Computed values

| compound | symmetry | system | functional | remark | result |
|---|---|---|---|---|---|
| In4P2AsSb | P-4m2, no. 115 | - | sX-LDA | doubtful: the gap is so narrow that the bands may be crossed or inverted | calculated min. direct gap 0.087 eV |
| F | Fmmm | at 1 GPa | r²SCAN+D3(BJ) | doubtful: two programs disagree under rVV10 | calculated energy gap 3.19 eV |